First-principles data

gas-phase abstraction Rh(MeCp)(chd) + O → Rh(cyclo[C(CH2)CHCHCHCH])(chd) + OH, chd: 1,3-cyclohexadiene; ωB97X-D3(BJ); C–H interatomic distance for the bond that reacts in the first reactant: 1.10 Å; Mayer's bond order for the reacting carbon-hydrogen bond in the first-listed reactant: 0.96; Hirshfeld partial charge on the Rh atom of the first reactant: 0.33 e; q_Hirshfeld(C) at the reaction site in the first reactant: -0.11 e